Simulation summary

r2SCAN+rVV10 predicts that AcHBrCl (#160) has an Ac 6d orbital occupancy per atom of 1.7, an Ac 5f orbital occupancy per atom of 0.4, an occupied Ac 5f band center relative to the valence band maximum of -1.01 eV, a H 1s orbital occupancy per atom of 1.1, an occupied H 1s band center relative to the valence band maximum of -0.56 eV and a Br 4p orbital occupancy per atom of 5.3.
r2SCAN+rVV10 predicts that C$_{10}$H$_{11}$BrO (#4) has a Br 4p orbital occupancy per atom of 5.1 and an occupied Br 4p band center relative to the valence band maximum of -1.44 eV.
r²SCAN predicts that Pb$_2$BrF$_3$ (#12) has a Pb 6s orbital occupancy per atom of 1.9, an occupied Pb 6s band center relative to the valence band maximum of -5.07 eV, a Pb 6p orbital occupancy per atom of 0.8, an occupied Pb 6p band center relative to the valence band maximum of -3.00 eV, a Br 4p orbital occupancy per atom of 5.5 and an occupied Br 4p band center relative to the valence band maximum of -0.65 eV.
r²SCAN predicts that CsK2AlO3 (C2/m) has an O 2p orbital occupancy per atom of 5.3 and an occupied O 2p band center relative to the valence band maximum of -1.27 eV.
r²SCAN predicts that ErZnTl (P63/mmc) has a Tl 6p orbital occupancy per atom of 3.0 and a normalized first moment of the occupied Tl 6p projected density of states about E$_F$ of -2.38 eV.
r²SCAN gives Ca$_4$Mg$_3$Cu$_2$ (#12) a Cu 3d orbital occupancy per atom of 9.9 and a normalized first moment of the occupied Cu 3d projected density of states about E$_F$ of -3.18 eV.
r²SCAN gives Sr$_2$Pd$_4$CuSb$_3$ (#115) a Pd 4d orbital occupancy per atom of 9.4, a normalized first moment of the occupied Pd 4d projected density of states about E$_F$ of -3.23 eV, a Cu 3d orbital occupancy per atom of 9.8, a normalized first moment of the occupied Cu 3d projected density of states about E$_F$ of -2.20 eV, a Sb 5s orbital occupancy per atom of 1.6 and a normalized first moment of the occupied Sb 5s projected density of states about E$_F$ of -9.85 eV.
r²SCAN predicts that La$_2$Ni$_3$Ga$_6$ (#189) has a Ga 4s orbital occupancy per atom of 1.1, a normalized first moment of the occupied Ga 4s projected density of states about E$_F$ of -6.23 eV, a Ga 4p orbital occupancy per atom of 2.1 and a normalized first moment of the occupied Ga 4p projected density of states about E$_F$ of -3.12 eV.